First-principles data

Within transition-state theory on rev-vdW-DF2//r²SCAN+rVV10, the reaction [C4H9O3P]H* + MoO2Cl2 → [C4H9O3P]MoO2Cl* + HCl at a full inhibitor layer of butylphosphonic acid (bound by BuPO3H2 + OH* → PC4H10O3* + H2O; 0.7 per nm²) on methylated amorphous SiO2 (a model of SiOCH), with 2.8 Si-CH3 and 1.4 OH per nm² (1.45 nm² cell, gas at 10 Pa) (remark: not checked against measurements; from a constrained structure, not a true saddle; one patch of a glass that a learned potential made; the constraint may raise the top; the slab may have a lower form; with estimated vibrations) is found to have a Arrhenius activation energy of the reaction from the adsorbed state (400 °C) of 0.54 eV, a log10 of the rate constant of the reaction from the adsorbed state in s⁻¹ (400 °C) of 9.2 and a log10 of the reaction probability per collision (400 °C) of -2.8.